Simulation summary

Task: estimate the a learned potential, on a structure that it relaxed and DFT didn't result for Y3Si2Te2 (space group P-6m2, #187) (partner: Mg(0001)).
Answer: work of adhesion to Mg(0001) from a machine-learning potential (structure relaxed with the potential, not with DFT) 1.62 J/m^2

Task: estimate the HSE06 with spin–orbit coupling result for In0.75Ga0.25As0.875Sb0.125/Al0.5Ga0.5As0.5Sb0.5 on In0.375Al0.625As(001).
Answer: valence band offset of In0.75Ga0.25As0.875Sb0.125 with respect to Al0.5Ga0.5As0.5Sb0.5 0.0852 eV and calculated Eg(In0.75Ga0.25As0.875Sb0.125) 0.277 eV

Q: What does GGA-PBEsol give for Ti2ReCo2Be (space group P4/mmm, #123)?
A: The shear modulus of elasticity is 76 GPa and the Young's modulus is 204 GPa.

Task: estimate the r2SCAN+rVV10 with HSE06 band edges result for a hexagonal WSe2(0001)/rhombohedral Bi2Te2S(0001) junction.
Answer: valence band offset of WSe2 with respect to Bi2Te2S 0.336 eV and conduction band offset of WSe2 with respect to Bi2Te2S 1.52 eV

Q: What does r2SCAN+rVV10 give for Pm-3m RuAl(100) on Pmc21 AlGaN2(010) [wurtzite (10-10)] (remark: this method failed a lab check: work of separation)?
A: The work of separation is 3.02 J/m^2.

Q: What does r2SCAN+rVV10 give for tetragonal AlInAs2(112) [zincblende (110)] with a body-centered tetragonal In(101) overlayer (remark: this method failed a lab check: work of separation)?
A: The work of separation is 0.719 J/m^2.

Task: estimate the r2SCAN+rVV10 result for cubic GaSb(110) with a cubic YH2(110) overlayer.
Answer: shortest interfacial contact distance 2.72 Å and interface dipole (ID) -2.67 eV

Q: What does r2SCAN+rVV10 give for hexagonal InGaO3(0001) with a cubic CaO(100) overlayer, coincidence cell 2?
A: The work of separation is 0.996 J/m^2, the shortest interfacial contact distance is 1.87 Å and the interface dipole (ID) is -0.883 eV.

Task: estimate the r2SCAN+rVV10 with HSE06 band edges result for a trigonal MgI2(0001)/cubic CsCl(110) junction.
Answer: valence band offset of MgI2 with respect to CsCl 0.0505 eV and conduction band offset of MgI2 with respect to CsCl -2.40 eV

Q: What does r2SCAN+rVV10 give for tetragonal BaHfN2(001) with a monoclinic Gd3BiO3(100) overlayer?
A: The work of separation is 1.08 J/m^2, the shortest interfacial contact distance is 2.30 Å and the interface dipole (ID) is 2.76 eV.

Task: estimate the r2SCAN+rVV10 result for hexagonal PtSn(10-10) with a hexagonal Ru(10-10) overlayer.
Answer: work of separation 3.42 J/m^2, shortest interfacial contact distance 2.68 Å and contact potential difference 0.302 eV

Q: What does r2SCAN+rVV10 give for cubic InSb(111)A with a rhombohedral Al2O3(0001) overlayer?
A: The work of separation is 0.998 J/m^2, the shortest interfacial contact distance is 2.38 Å and the interface dipole (ID) is 0.209 eV.